DFT results

Compound, Symmetry, System, Functional, Result
Cd7HgSe7Te, Cm, "neutral Cd vacancy (site 2 of 7), 32-atom cell, from the pure elements", PBEsol, defect formation energy 3.1 eV
B11 AgTi, "P4/nmm, #129", "vanadium replacing titanium, 1 out of 16", r2SCAN, lattice constant a 2.893 Å; lattice constant c 8.129 Å; mean distance from the doped site to its 12 nearest neighbours 2.846 Å; change in volume per atom -0.770 %